Calculated properties

KCdMnCl5 (C2/c) by HSE06 → size of the largest magnetic moment inside any manganese atomic sphere 4.34 μ_B
tetragonal Sr2Ir3AuGa4 (P-4m2), Ir-193 Moessbauer spectrometry by r2SCAN → average isomer shift relative to Ir metal 0.66 mm/s
monoclinic CaMoF5 (C2/c) by r2SCAN+U → hole mass parallel to the c-axis 1.7 m_e, hole effective mass perpendicular to the bc plane 27 m_e, mh* along b 38 m_e
rhombohedral Rb2Zn3BeF12 (R-3m) by r2SCAN → Zn-3d N(EF) per eV per Zn atom 0.44, F-2p N(EF) per eV per F atom 0.28
tetragonal Sc4ZrN4 (I4/m) by r2SCAN → bulk modulus B 177 GPa
trigonal GeSiO4 (P3_121) by r2SCAN → energy spacing of the two uppermost valence bands 0.01 eV
monoclinic TiSnS4 (C2/m) by r2SCAN+rVV10 → sulfur 3p band centre (filled states only, Fermi level at zero) -2.52 eV
CaGaSn2 (I4/mmm) by r2SCAN → colour parameter L* 91, CIELAB a* (+ red, − green) -3, b* 3, C* value in CIELAB color space 4